We ran PBE0 on Al$_2$PAs (Cm, #8) and found that its calculated smallest direct gap is 3.134 eV.

We ran PBE on Cd$_2$SeTe (R3m, #160) (+2.4% biaxial strain in the (0001) plane) and found that its calculated smallest direct gap is 0.256 eV.